Calculated properties

C10H24BrN2NaO5 (C2) by r²SCAN+rVV10 -> sodium electric field gradient (V_zz) 0.50 ×10²¹ V/m², EFG asymmetry (Na) 0.96, magnitude of e²qQ/h at the Na site 1.26 MHz, position of the highest-frequency peak in the sodium NQR spectrum 0.718 MHz, nitrogen electric field gradient (V_zz) -0.30 ×10²¹ V/m², EFG asymmetry (N) 0.60
BiFe2Zr5 (I4/mcm) by DFT-r2SCAN -> Bader volume averaged over Zr sites 17.9 Å³, Bader volume averaged over Fe sites 21.6 Å³, Bader volume averaged over Bi sites 33.8 Å³